| Formula | Symmetry | Case | Functional | Remark | Result |
|---|---|---|---|---|---|
| WTe2 | Pmn21 | r2SCAN structure, axes a < b < c | LAK | without dispersion, so weakly bound layers or chains may lie too far apart; its Fermi surface is small, so slight doping could change this greatly | (ρ₀λ)_a, constant mean free path 189 ×10⁻¹⁶ Ω m²; product of bulk resistivity and electron mean free path for current along b, with constant mean free path 178 ×10⁻¹⁶ Ω m²; resistivity–mean free path product for transport along c, constant-λ approximation 924 ×10⁻¹⁶ Ω m²; product of bulk resistivity and electron mean free path ρ0λ (constant λ, conductivity averaged over directions) 251 ×10⁻¹⁶ Ω m² |
| Cd2PtBa | Cmcm | after r2SCAN structural relaxation, unit cell with a < c < b | GGA-PBEsol | - | (ρ₀λ)_a, constant mean free path 15.7 ×10⁻¹⁶ Ω m²; product of bulk resistivity and electron mean free path for current along b, with constant mean free path 30.6 ×10⁻¹⁶ Ω m²; resistivity–mean free path product for transport along c, constant-λ approximation 17.4 ×10⁻¹⁶ Ω m²; product of bulk resistivity and electron mean free path ρ0λ (constant λ, conductivity averaged over directions) 19.5 ×10⁻¹⁶ Ω m² |
| Al3Ru4B2 | P4/mmm | cell and coordinates from the r²SCAN meta-GGA | GGA-PBEsol | - | (ρ₀λ)_a, constant mean free path 28.1 ×10⁻¹⁶ Ω m²; resistivity–mean free path product for transport along c, constant-λ approximation 14.3 ×10⁻¹⁶ Ω m²; product of bulk resistivity and electron mean free path ρ0λ (constant λ, conductivity averaged over directions) 21.2 ×10⁻¹⁶ Ω m² |
| RuLuB2 | Pnma | crystal structure from r2SCAN, cell edges b, a, c in order of increasing length | LAK | - | (ρ₀λ)_a, constant mean free path 24.4 ×10⁻¹⁶ Ω m²; product of bulk resistivity and electron mean free path for current along b, with constant mean free path 20.2 ×10⁻¹⁶ Ω m²; resistivity–mean free path product for transport along c, constant-λ approximation 22.7 ×10⁻¹⁶ Ω m²; product of bulk resistivity and electron mean free path ρ0λ (constant λ, conductivity averaged over directions) 22.3 ×10⁻¹⁶ Ω m² |
| MoNiP | P-62m | r2SCAN structure | r²SCAN | - | (ρ₀λ)_a, constant mean free path 16.1 ×10⁻¹⁶ Ω m²; resistivity–mean free path product for transport along c, constant-λ approximation 17.3 ×10⁻¹⁶ Ω m²; product of bulk resistivity and electron mean free path ρ0λ (constant λ, conductivity averaged over directions) 16.5 ×10⁻¹⁶ Ω m² |
| Cu5Lu | F-43m | cell and coordinates from the r²SCAN meta-GGA | GGA-PBEsol | - | ρ₀λ figure of merit in the constant-mean-free-path approximation 14.4 ×10⁻¹⁶ Ω m² |
| AlLuSi | Cmcm | after r2SCAN structural relaxation, unit cell with a < c < b | LAK | - | (ρ₀λ)_a, constant mean free path 12.4 ×10⁻¹⁶ Ω m²; product of bulk resistivity and electron mean free path for current along b, with constant mean free path 30.4 ×10⁻¹⁶ Ω m²; resistivity–mean free path product for transport along c, constant-λ approximation 20.6 ×10⁻¹⁶ Ω m²; product of bulk resistivity and electron mean free path ρ0λ (constant λ, conductivity averaged over directions) 18.5 ×10⁻¹⁶ Ω m² |
| Zn4Pd13La6 | Im-3m | cell and coordinates from the r²SCAN meta-GGA | r²SCAN | - | ρ₀λ figure of merit in the constant-mean-free-path approximation 27.8 ×10⁻¹⁶ Ω m² |
| L21 SnHfNi2 | - | cell and coordinates from the r²SCAN meta-GGA | GGA-PBEsol | - | ρ₀λ figure of merit in the constant-mean-free-path approximation 13.3 ×10⁻¹⁶ Ω m² |
| L12 scandium trialuminide | - | cell and coordinates from the r²SCAN meta-GGA | LAK | - | ρ₀λ figure of merit in the constant-mean-free-path approximation 13.2 ×10⁻¹⁶ Ω m² |
| Ni12Lu2As7 | P-6 | cell and coordinates from the r²SCAN meta-GGA | r²SCAN with spin–orbit coupling | - | (ρ₀λ)_a, constant mean free path 51.5 ×10⁻¹⁶ Ω m²; resistivity–mean free path product for transport along c, constant-λ approximation 14.2 ×10⁻¹⁶ Ω m²; product of bulk resistivity and electron mean free path ρ0λ (constant λ, conductivity averaged over directions) 27.4 ×10⁻¹⁶ Ω m² |
| AgPd5P | P4/mmm | - | RPBE | not checked against measurements | (ρ₀λ)_a, constant mean free path 13.2 ×10⁻¹⁶ Ω m²; resistivity–mean free path product for transport along c, constant-λ approximation 13.9 ×10⁻¹⁶ Ω m²; (ρ₀λ)_avg, average over transport directions, constant mean free path 13.4 ×10⁻¹⁶ Ω m² |